DFT results

MgHf2Rh4Zn(10-11) slab (No. 166), outermost layer Mg, subsurface Rh
functional: DFT-r2SCAN
E_vac − E_F: 3.57 eV

AgZn2AlS4 (No. 121), point defect Si_Al, in the growth limit that most favours this defect
functional: r2SCAN with HSE06 band edges
midgap formation energy: 0.42 eV

La3In4Ge(110) slab (No. 140), outermost layer half a layer of In, subsurface La and, on the other side, outermost layer half a layer of In, subsurface La2In4
functional: DFT-r2SCAN
γ_avg: 0.93 J/m2
mean tensile surface stress averaged over in-plane directions: 0.7 N/m

Ba12FeSi3S20 (Pm), (100) surface, ending in S over Si (out of SiS2), 3 S (out of SiS3) and Ba and, on the other side, ending in S over Si (out of SiS3), 2 S (out of SiS2), S and Ba
functional: r2SCAN+rVV10
γ_avg: 0.76 J/m2
mean tensile surface stress averaged over in-plane directions: -0.1 N/m

LaCu0.75Ga0.25O3 (No. 167), random alloy
functional: DFT-r2SCAN
V/N: 11.6 Å³/atom

Pb2Ti3O8 (C2/m), Sm on Pb's site, in the growth that favours it most
functional: r2SCAN+rVV10 with HSE06 band edges
remark: further charges may be stable
midgap formation energy: -0.12 eV

double perovskite Sr2DyNbO6, point defect La_Sr
functional: r2SCAN with HSE06 band edges
remark: further charges may be stable
emission FWHM at room temperature for hole capture in charge state 0: 0.65 eV

MgIn2N2(10-11) slab (No. 166), outermost layer In, subsurface N, from the bulk band edges
functional: DFT-HSE06
E_vac − E_CBM: 3.41 eV

BaCaSbI (R-3m)
functional: r2SCAN+rVV10
theoretical bandgap energy: 2.11 eV

WMoS4 (P-6m2), S on W's site
functional: DFT-HSE06
(1−/0) acceptor level above the valence band: 1.00 eV
(1−/0) acceptor level below the conduction band: 0.37 eV

CrSeS (No. 11)
functional: r2SCAN+rVV10
theoretical bandgap energy: 0.00 eV

FeSi-type RuSi (No. 198), point defect Al_Si, in the growth limit that most favours this defect
functional: r2SCAN with HSE06 band edges
midgap formation energy: 0.54 eV

monoclinic ZrO2, (Y_Zr–Ga_Zr) defect complex
functional: DFT-HSE06
remark: the host may rearrange around Ga_Zr–Y_Zr(0)
metastable (1−/0) acceptor level above the valence band: 1.76 eV
metastable (1−/0) acceptor level below the conduction band: 3.45 eV

Ac2CdBr8 (C2/m)
functional: r2SCAN+rVV10
first-neighbor distance r(Cd–Br): 2.78 Å
first-neighbor distance r(Ac–Br): 3.01 Å

Ta0.5Au0.5 (No. 229), random alloy
functional: DFT-r2SCAN
remark: The cell didn't keep the structure that is given, since it was strained by 19%, so its values are those of a distorted form
V/N: 17.6 Å³/atom

TaIrS4 (No. 31)
functional: r2SCAN+rVV10
formation energy per atom: -0.93 eV/atom

HfSiO4 (I41/amd), F on O's site next to Ti on Hf's site
functional: DFT-r2SCAN
(0/1+) donor level above the valence band: 2.86 eV
(1−/0) acceptor level above the valence band: 5.06 eV
(3−/1−) transition level above the valence band: 5.74 eV

BeS (No. 160), point defect V_Be, 3a site (0, 0, 0.68), most favorable growth conditions for the defect
functional: r2SCAN with HSE06 band edges
remark: further charges may be stable
charge-state -1 formation energy (E_F at the VB maximum): 3.60 eV
charge-state -2 formation energy (E_F at the VB maximum): 5.45 eV

rhombohedral CoZrF6 (R-3), Co and Zr on each other's sites, charge: 0
functional: r2SCAN+U
antisite pair formation energy (nearby sites): 2.55 eV

MgCdGe2As4 (No. 82), point defect V_As
functional: r2SCAN+rVV10 with HSE06 band edges
(0/1+) donor level above the valence band: 0.26 eV
(0/1+) donor level below the conduction band: 0.86 eV
(1−/0) acceptor level above the valence band: 0.39 eV
(1−/0) acceptor level below the conduction band: 0.72 eV

arsenopyrite FeAsS(001) slab, outermost layer As, subsurface S
functional: DFT-r2SCAN
E_vac − E_F: 5.01 eV

CaCo2Ge2 (I4/mmm), (101) surface, ending in Ge over Co
functional: DFT-r2SCAN
tensile surface stress τ averaged over in-plane directions: 0.2 N/m

Ta0.75Ho0.25B2 (No. 191), random alloy
functional: DFT-r2SCAN
energy of mixing: -46.5 meV per atom
enthalpic interaction parameter: -0.743 eV per shared site
theoretical density: 11.42 g/cm3
relative volume deviation from Vegard's law: -1.4 %

La11Y5O24(001) slab (No. 5), outermost layer LaO2, subsurface Y2O2, LaO2 and LaO2, from the bulk band edges
functional: DFT-r2SCAN
IP: 4.78 eV